Calculated properties

With r2SCAN+rVV10, we obtain for a gain peak (mostly the umbrella of CH3 bonded to N) in the infrared difference spectrum (after less before, reacting groups only, field normal to the surface, 20 cm-1 line width) of the step SiMe3(NMe2) → SiMe3* + NMe2* on Cu(110) with no preadsorbed species (in-plane cell area of 1.1 nm²) (remark: such values missed their lab check in r2SCAN+rVV10; the product may have lower forms) a harmonic wavenumber of 1425 cm-1.
Calculations on the recoil ejection of Zn from the surface of rearranged form of amorphous InGaZnO4 with OH, then modified (OH replaced by Cl: 3.4 per nm²) (kick along the outward normal to the Zn atom, which has 3 Zn-O and 1 Zn-Cl bonds to the surface and lies 1.79 Å below the highest atom, 1.16 nm² cell at 0 K, one trajectory after a recoil of 14.59 eV, the departing fragment being the kicked atoms with any ligands that hung on them, less any that have broken away) with r2SCAN molecular dynamics (remark: a learned potential made the glass) yield a kinetic energy of the departing fragment along the normal (at 66.41 fs) of 4.88 eV, a kinetic energy of the departing fragment along the normal (at 81.41 fs) of 3.88 eV, a kinetic energy of the departing fragment along the normal (at 96.41 fs) of 3.12 eV, a kinetic energy of the departing fragment along the normal (at 114.41 fs) of 2.18 eV, a kinetic energy of the departing fragment along the normal (at 135.41 fs) of 1.32 eV and a kinetic energy of the departing fragment along the normal (at 165.41 fs) of 0.88 eV.
Calculations on the protolysis of Rh(MeCp)(C6H8) with CH3CH2OH in the gas phase, yielding Rh(CH3CH2O)(C6H8) + MeCpH (MeCpH: 1-methylcyclopentadiene, chd: 1,3-cyclohexadiene) with PBE0-D3(BJ)//ωB97X-D3(BJ) (remark: the same calculation in ωB97M-V missed its lab check on activation energies; the saddle lies below the separated products) yield an activation enthalpy at 298 K (from separated reactants, singlet path) of 120.3 kJ/mol.
With PBEsol ΔSCF on r2SCAN geometries, we obtain for the complex formed by a sulfur-for-carbon substitution and a carbon monovacancy in 4H-SiC (P63mc) (4H polytype, charge 0, on the C site with 4 Si at 1.88 to 1.90 Å, atom: S with 4 Si at 2.15 to 2.45 Å, part of the defect) (remark: such values missed their lab check, which had only other elements) a core-level S 2p binding-energy shift (relative to S on C's site at charge +2) of -1.41 eV.
Calculations on a surface O atom (bonded to 3 Al, and to C of the adsorbate; level with the adsorbate-free surface's top heavy atom) beside intact adsorbed HCHO on pristine α-Al2O3(0001) (adsorbate coverage of 0.73 per nm²) with r2SCAN ΔSCF on r2SCAN+rVV10 geometries yield a core-level O 1s binding energy (from the vacuum level of the adsorbate-free surface, calibrated to one measured line) of 536.94 eV, a core-level O 1s binding-energy shift (relative to the substrate's own line) of 1.60 eV, an initial-state part of the O 1s shift (relative to the substrate's own line) of 1.37 eV and a final-state (screening) part of the O 1s shift (relative to the substrate's own line) of 0.23 eV.
With ωB97M-V//r2SCAN+rVV10, we obtain for the ligand transfer F* + Ga(CH3)3 → CH3* + GaF(CH3)2, which hands CH3 to a top Zr atom (originally bonded to 6 F) on (-111) face of β-ZrF4 (surface area of 1.80 nm² per cell) (remark: not checked against measurements) an adsorption energy before reaction (negative if bound) of -0.62 eV, a reaction energy (from the separated reactants to the separated products) of 1.12 eV, a reaction energy (from the separated reactants to the adsorbed products, before desorption) of -0.59 eV and a desorption energy of the gaseous product of 1.71 eV.
Calculations on the complex formed by an arsenic-for-tellurium substitution and an arsenic-for-tellurium substitution in zinc-blende CdTe (F-43m) (charge state +2) with DFT (r2SCAN) (remark: such values missed their lab check, which had only other elements) yield an initial-state Cd 3d binding-energy shift from the perfect crystal (one atom 2.5 Å from the defect's centre) of 0.67 eV, an initial-state Cd 3d binding-energy shift from the perfect crystal (one atom 3.3 Å from the defect's centre, the lower in value of 2 sorts there) of 0.27 eV, an initial-state Cd 3d binding-energy shift from the perfect crystal (one atom 3.3 Å from the defect's centre, the higher in value of 2 sorts there) of 0.39 eV, an initial-state Te 3d binding-energy shift from the perfect crystal (one atom 3.5 Å from the defect's centre) of 0.81 eV, an initial-state Cd 3d binding-energy shift from the perfect crystal (one atom 3.5 Å from the defect's centre) of 0.46 eV and an initial-state Cd 3d binding-energy shift from the perfect crystal (one atom 3.6 Å from the defect's centre) of 0.68 eV.
With r2SCAN ΔSCF on r2SCAN+rVV10 geometries, we obtain for a surface Co atom (bonded to 9 Co, and to Ru of the adsorbate; 0.1 Å above the adsorbate-free surface's top heavy atom; one of 2 alike) beside intact adsorbed (benzene)(1,3-cyclohexadiene)ruthenium on bare (0001)-oriented cobalt surface (adsorbate coverage of 1.19 per nm²) (remark: its lab check passed, but had no case like this; partly dissociated, with a bond stretched by over 18%; its calibration, in a metal, may not carry over; about the mean of a spin-split line) a core-level Co 2p3/2 binding energy (from the Fermi level, calibrated to one measured line) of 778.34 eV.
Calculations on the product complex of the gas-phase ligand exchange WO2Cl2 + Al(N(CH3)2)3 → WO2(N(CH3)2)Cl + Al(N(CH3)2)2Cl (singlet) with PW6B95-D3(BJ)//ωB97X-D3(BJ) (remark: not checked against measurements) yield an enthalpy at 298 K relative to the separated reactants of -249.6 kJ/mol.
With PW6B95-D3(BJ)//ωB97X-D3(BJ), we obtain for the gas-phase abstraction MoH2(EtCp)2 + CH3 → MoH2(cyclo[C(CH2CH2)CHCHCHCH])(EtCp) + CH4 (remark: the same calculation in ωB97M-V missed its lab check on transition metals' reaction enthalpies) a reaction enthalpy at 298 K of -18.3 kJ/mol.
Calculations on the complex formed by a sodium-for-zinc substitution and a sulfur-for-oxygen substitution in wurtzite ZnO (P63mc) (charge 0, spin 1/2, about C3v symmetry, nucleus: Zn with 4 O at 1.96 to 1.98 Å, 4.58 Å from the atom with the most spin, mean of 6 alike) with PBEsol on HSE06 geometries (remark: this charge is never the stable one; not a gapped ground state in this method) yield a quadrupole coupling eQVzz/h of ⁶⁷Zn of 2.73 MHz and a net spin on the atom (in its Voronoi cell) of 0.003 electrons.
With DFT (r2SCAN), we obtain for the complex formed by a lanthanum-for-zirconium substitution and a strontium-for-hafnium substitution in ordered Hf0.5Zr0.5O2 (Pc) (atomically ordered alloy, global-minimum geometry for each charge state q) (remark: not checked against measurements) a lowest principal value of the elastic dipole (positive if it expands the crystal) (charge -1, Fermi level at the valence band top) of 27.5 eV, a middle principal value of the elastic dipole (positive if it expands the crystal) (charge -1, Fermi level at the valence band top) of 40.7 eV and a highest principal value of the elastic dipole (positive if it expands the crystal) (charge -1, Fermi level at the valence band top) of 48.9 eV.